First-principles data

[r²SCAN+rVV10] BPSG oxide with atomic ratios B/Si = 3/14 and P/Si = 2/14 (simulation cell Si28B6P4O75), reaction B-O + HF → B-F + H-O of one molecule with one B-O bond, averaged over 3 representative bonds (remark: this method missed its lab check on reaction energies; the glass is a bond-switching model; at some sites the attacked bond doesn't fully break): reaction energy (from the free gas and the empty glass, negative if favourable) = -0.36 eV
[RPBE//rev-vdW-DF2] surface reaction Rh(CH2CHCH2)2(CH2CHCH)_ads → Rh(CH2CHCH2)2_ads + CH2CHCH_ads over Rh(211) (remark: this method puts whole depositions too far uphill): reaction energy (each species adsorbed separately) = -0.57 eV
[rev-vdW-DF2] cyclo[CH(O)CH2CH2CHCHCH](ads) + O(ads) → cyclo[CCHCH(O)CH2CH2CH](ads) + OH(ads) on Ru(0001) (remark: not checked against measurements): reaction energy (each species adsorbed separately) = 0.78 eV
[r²SCAN+rVV10] ZrO2 with an amorphous structure, reaction Zr-O + H2 → Zr-H + H-O of one molecule with one Zr-O bond, at a typical 2.02 Å bond making Zr–O–Zr angles of 107° and 145°, target Zr bonded to 7 O, leaving O to 3 Zr (remark: this method missed its lab check on reaction energies; a learned potential made the glass; other bonds change too; the search is unsure in glasses with a metal; the attacked bond doesn't fully break): reaction energy (from the free gas and the empty glass, negative if favourable) = 1.25 eV
[r²SCAN+rVV10//rev-vdW-DF2] SiHCl2* ⟶ SiCl2* + H* at the Si-terminated (011) facet of RhSi (MnP structure type, lattice constants b < a < c) (remark: not checked against measurements): reaction energy (each species adsorbed separately) = -0.17 eV
[HSE06-D3(BJ)//r²SCAN+rVV10] Si(100)-(2×1):Cl with one Cl on each dimer atom, etch step (*Ge)SiCl3 + *Ge-Cl → *Ge-*Ge + SiCl4(g) (SiCl4 leaving, with a neighbour's Cl; once the site has reacted with 2 Cl2; Ge in place of three of the site's Si neighbours), 1.18 nm² supercell (remark: not checked against measurements; includes the strain of a crowded layer; other bonds change too): reaction energy (to the adsorbed products, before desorption) = -1.04 eV
[rev-vdW-DF2//r²SCAN+rVV10] amorphous SiO2 with 4.1 OH per 100 Å² of surface, reaction O-H* + AlMe2(OiPr) → O-AlMe(OiPr)* + CH4 (AlMe2(OiPr) = isopropoxodimethylaluminium) at a full inhibitor layer of acetic acid (bound by AcOH + OH* → C2H3O2* + H2O; 3.4 per nm²), surface cell area 1.45 nm² (remark: not checked against measurements; one patch of a glass that a learned potential made; the slab has a lower form): reaction energy (from the separated reactants to the adsorbed products) = -2.37 eV
[r²SCAN+rVV10] clean (110) facet of Mo, reaction MoO2(acac)2 → MoO(acac)2* + O* (MoO2(acac)2 = bis(acetylacetonato)dioxomolybdenum) at a full inhibitor layer of butanethiol (bound by BuSH → C4H9S* + ½ H2; 5.9 per nm²), less one molecule per cell,, surface cell area 1.54 nm² (remark: not checked against measurements; the inhibitors move aside, over an unknown barrier): reaction energy (from the separated reactants to the adsorbed products) = -1.33 eV
[HSE06-D3(BJ)//r²SCAN+rVV10] amorphous Si3N4 with surface densities of 4.3 NH2 and 4.3 NH per nm², reaction N-H* + SiMe3Cl → N-SiMe3* + HCl (SiMe3Cl = chlorotrimethylsilane), surface cell area 1.16 nm² (remark: not checked against measurements; its edge-sharing tetrahedra may be unusually reactive; one patch of a glass that a learned potential made; the adsorbed by-product has given its proton to another atom; the slab has a lower form): reaction energy (from the separated reactants to the adsorbed products) = -0.86 eV, desorption energy of the gaseous product = 0.85 eV
[optB88-vdW//rev-vdW-DF2] elementary step cyclo[CH2CH2CH2CH2CH2CH2]* → cyclo[CH2CH2CH2CH2CH2CH]* + H* on the Ir(211) surface (remark: not checked against measurements): reaction energy (each species adsorbed separately) = -0.52 eV
[r²SCAN+rVV10] H-covered Si(001)-2×1, with one Ga atom as the first atom's partner in its dimer, reaction H* + H* → H2(g) (recombinative desorption) at neighbouring atoms of two dimers in one row (Si-H and Si-H), no H on Ga, 2.36 nm² cell (remark: not checked against measurements): reaction energy (to the separated products) = 2.27 eV, reaction energy (to the adsorbed products, before desorption) = 2.23 eV, desorption energy of the gaseous product = 0.04 eV
[rev-vdW-DF2] the reaction Al(N(CH3)2)2(Cp)* → Al(N(CH3)2)(Cp)* + N(CH3)2* on Al/Co-terminated CoAl(110) (remark: this method puts whole depositions too far uphill; the program warned about an electronic state): reaction energy (each species adsorbed separately) = 0.00 eV